Computed values

Within PET-MAD-S 1.6 (machine-learned potential), ordered Hf0.5Ti0.5NbN2 in Pmm2 is found to have a softest optical mode frequency at q = 0 (negative if unstable) of 160.2 cm⁻¹.